Crystal & Symmetry & Case & expt. & Method & Remark & Enthalpy of formation [eV atom⁻¹] \\
\hline
Sn$_{6}$AgNi$_{2}$ & C2/m, #12 & - & - & DFT (LDA) & doubtful: it includes the strain energy of another functional's geometry & -0.01 \\
MoDyO$_{4}$ & I4$_{1}$/amd, #141 & - & - & DFT (r2SCAN) & doubtful: it includes the strain energy of another functional's geometry & -2.78 \\
Pb$_{2}$Y & Cmcm, #63 & - & Pb2Y (phase not stated): formation enthalpy -111.7 kJ/mol (direct isoperibol calorimetry) & MACE-MPA-0 (machine-learned potential) & - & -0.40 \\
YAgS2 & C2/m & - & - & DFT (LDA) & doubtful: it includes the strain energy of another functional's geometry & -1.42 \\
C$_{7}$H$_{8}$P$_{4}$Te & P2$_{1}$, #4 & - & - & HSE06+D3(BJ) & doubtful: it includes the strain energy of another functional's geometry & 0.18 \\
In$_{2}$YRbCl$_{6}$ & R3, #146 & - & - & hybrid DFT (HSE06) & - & -1.77 \\
SnGe8Si3 & P3m1 & - & - & DFT-PBEsol & - & 0.06 \\
Ga$_{3}$PtIr$_{2}$ & P4/mmm, #123 & - & - & DFT-PBEsol & - & -0.43 \\
GdYO4 & C2/m & C2/m order with 64% unlike pairs & - & DFT-PBEsol & - & -3.07 \\
NiPd$_{2}$Fe & P2/m, #10 & - & - & hybrid DFT (HSE06) & doubtful: it includes the strain energy of another functional's geometry & -0.23 \\
Mg2Cu & Fm-3m & - & Mg2Cu (Fddd): formation enthalpy -28.8 kJ/mol (298 K) & DFT-PBEsol & - & 0.10 \\
Mg3Cu4Ga & I4/mmm & - & - & DFT-PBEsol & - & -0.10 \\